Computed values

[r2SCAN+rVV10] trigonal Li6PbZnGa4F24 (space group #149): magnetic moment = 0.0 μB per atom
[r²SCAN] cubic MgPt7 (space group #225): magnetic moment = 0.0 μB per atom
[r²SCAN] orthorhombic MgB3N (space group #71): magnetic moment = 0.0 μB per atom
[HSE06] monoclinic Ga4Ge3O12 (space group #10): magnetic moment = 0.0 μB per atom